Zn4B6O13 (I-43m); r2SCAN+rVV10; crystal density: 4.30 g/cc; energy above the convex hull of competing phases: -50 meV per atom; cohesive energy of the solid: 5.90 eV per atom
Ti3AuN (Cmcm); DFT-r2SCAN; crystal density: 8.35 g/cc; cohesive energy of the solid: 5.55 eV per atom; Fermi-level density of states: 0.701 per eV per atom
cubic ErHo6S8 (Fm-3m); DFT-PBEsol; crystal density: 7.44 g/cc; energy above the convex hull of competing phases: -2 meV per atom; Fermi-level density of states: 0.30 per eV per atom
hexagonal GaCoZr (P-62m); DFT-r2SCAN; crystal density: 7.86 g/cc; energy above the convex hull of competing phases: 5 meV per atom; cohesive energy of the solid: 4.94 eV per atom; Fermi-level density of states: 0.60 per eV per atom